Calculated properties

Calculations on the Y(Zr)–Y(Zr) center in HZO (HfZrO4) (#7) (polar orthorhombic phase, Hf and Zr in alternate (001) planes, charge -1, spin 1/2, about C1 symmetry, nucleus: Y with 7 O at 2.16 to 2.35 Å, part of the defect, 4.43 Å from the atom with the most spin) with r2SCAN on HSE06 geometries (remark: this charge is never the stable one; the isotropic part lacks core polarization) yield a ⁸⁹Y isotropic hyperfine coupling constant of -0.70 MHz and an axial component b of the ⁸⁹Y hyperfine tensor (where A∥ = a + 2b) of -0.17 MHz.

With r2SCAN, we obtain for an O atom (bonded to 1 In, 2 Ga and 1 Zn; 2.65 Å from the defect) at an O vacancy holding one H (charge -1; as H on metal; the missing O was bonded to 2 In and 1 Zn; nearest metals In at 1.8 Å, In at 1.9 Å, Zn at 2.2 Å, Ga at 2.8 Å and Ga at 3.0 Å) in glassy InGaZnO4 (remark: not checked against measurements; a learned potential made the glass; the structure isn't a minimum in HSE06; it may ionize in a larger cell; metals trap two of the electrons, and in HSE06 such forms are almost never as stable as charge +1; without the cell's charged background, about 0.2 eV higher per unit of positive charge; with the core hole its sign may differ) a ΔE_B(O 1s, initial state) with respect to the pristine-film O average of 0.04 eV and an initial-state O 1s core-level binding energy shift relative to the same atom in the defect-free structure of -0.23 eV.

With PBEsol (partly with r2SCAN force constants) + T-matrix and Boltzmann transport, we obtain for the point defect Al(i) in zinc-blende gallium antimonide ([defect] = 1×10²⁰ cm⁻³, q = +1, ignoring scattering from mobile carriers) (remark: the same calculation in r2SCAN missed its lab check on dopants that give free carriers; the defect's scattering is probably a little low; from a small supercell, whose images affect the defect strongly; the host's gap nearly or wholly closes in this functional) a κ_L (300 K, boundary MFP 20 nm) of 3.09 W m⁻¹ K⁻¹, a κ_L (300 K, boundary MFP 100 nm) of 5.92 W m⁻¹ K⁻¹ and a κ_L (300 K, boundary MFP 1000 nm) of 11.4 W m⁻¹ K⁻¹.

Calculations on Ga-O bond cleavage by HF in aqueous solution in Ga(OH)2(H2O)-OSn(OH)3 (a cluster model for In, Ga, Zn or Sn oxides such as IGZO or ITO) (3 additional explicit H₂O, etchant at 1 mol L⁻¹, path starting with binding of the new group at the metal center) with PBE0-D3(BJ)/SMD//B3LYP-D4 (remark: this method missed its lab check; the change with temperature is unreliable; the metal has fewer neighbors than in many solids, so may react far more easily than its film; the metal may hold too few waters; ωB97M-V's barriers on metals are below measured ones; forms with a further bridge, which can be much lower, were left out) yield a log₁₀(k_TST/s⁻¹) per bond (80 °C, [etchant] = 1 M) of 8.5.

With HSE06 on r2SCAN geometries, we obtain for an O vacancy holding one H (charge 0; as H on metal; the missing O was bonded to 1 In, 1 Ga and 2 Zn; nearest metals Zn at 1.8 Å, Ga at 1.9 Å, Zn at 2.1 Å, In at 2.6 Å and Zn at 3.3 Å) in amorphous mixed oxide of indium, gallium and zinc in the atomic proportions 4:2:3 (remark: not checked against measurements; a learned potential made the glass; it may ionize in a larger cell; this form is never the stable one in HSE06) an rms EPR linewidth ΔB_rms (whole pattern, In, Ga and H hyperfine structure) of 106.4 mT, a square root of the second central moment of the full EPR spectrum due to In, Ga and H hyperfine interactions without the nucleus contributing most of 40.2 mT and a spin PR (fraction of the ~170-atom supercell) of 0.039.

Calculations on an extra Sn atom in amorphous Ta3N5 (charge +3, Fermi level at mid-gap, mean over cells' lowest sites) with r2SCAN (remark: not checked against measurements; a learned potential made the glass; charge or spin leaves the guest in some cells) yield an E_sol vs. bulk Sn of -0.78 eV and a solution energy relative to a free tin atom of -3.91 eV.

Calculations on the [Pd(SO4)(OH)(H2O)2]⁻ anion in water (square planar, singlet, ligand bound by 1 sulfuryl O; ligand, in any protonation state: sulfate) with ωB97M-V/SMD//B3LYP-D4 with no outer waters yield an energy of the highest occupied molecular orbital of -9.511 eV, a lowest unoccupied molecular orbital (LUMO) energy (state may be diffuse) of 0.187 eV, a ΔE_solv (continuum model) of -395.6 kJ/mol and an electric dipole moment with respect to the center of mass of 19.69 D.

Calculations on the point defect Be(Bi) in Aurivillius-phase strontium bismuth tantalate (#36) with HSE06 (remark: a further charge may be stable; not checked against measurements) yield a highest thermodynamically stable charge state of 3 e and a lowest stable net charge of -1 e.

With r2SCAN+rVV10, we obtain for the reaction Si-O-H* + Sn(NMe2)4 → Si-O-Sn(NMe2)3* + HNMe2 (next cycle's ligand exchange; following O-H* + SiCl4 → O-SiCl3* + HCl and then O-SiCl3* + H2O → O-SiCl2(OH)* + HCl and then O-SiCl2(OH)* + H2O → O-SiCl(OH)2* + HCl and then O-SiCl(OH)2* + H2O → O-Si(OH)3* + HCl; the grafted Si is bonded to one O of the surface) on α-cristobalite SiO2(101) surface with 4.9 single silanol groups/nm² (computational cell spanning 1.63 nm^2) a newly formed Sn–O bond distance in the final state of 1.95 Å.

Calculations on the point defect Ni(i) in wurtzite aluminum nitride (q = +1, 1 unpaired spin) with r2SCAN yield a 4th shortest Ni–Al interatomic distance of 2.33 Å, a Ni–Al stretching force constant for the 4th nearest Al atom of 5.7 eV/Å², a Ni–Al distance (5th to 6th nearest Al atoms) of 2.36 Å, a Ni–Al stretching force constant for the 5th to 6th nearest Al atoms of 4.9 eV/Å², a 4th shortest Ni–N interatomic distance of 2.41 Å and a Ni–N stretching force constant for the 4th nearest N atom of -0.7 eV/Å².

Calculations on the reaction O(surface) + 2 HBr(g) → 2 Br(surface) + H2O(g) on initially bare rutile-phase GeO2(110) with O replaced by Br (2 Br per O) at an areal density of 3.7 O nm⁻² (in-plane supercell area: 1.07 nm2) with rev-vdW-DF2//r2SCAN+rVV10 (remark: not checked against measurements; a rebuilt layer, which a real surface needn't reach; sensitive to the slab's thickness; this coverage is unstable against its neighbours, or a lower structure was missed) yield a cumulative average reaction energy up to this coverage, starting from zero of -0.64 eV and an average reaction energy from 2.8 per nm² to this coverage of 0.26 eV.

With optB88-vdW//rev-vdW-DF2, we obtain for SiF2CH3* dissociation into CH3* and SiF2* on the Co/Si-terminated CoSi2(110) surface (remark: the same calculation in rev-vdW-DF2 missed its lab check) an E_TS − E_IS, with the adsorbed reactant as initial state of 0.89 eV.